crystal, symmetry, case, functional, computed band gap [eV]
In3ZnAg3, #194, "(0001) facet, 6.7 Å thick", HISS, 0.0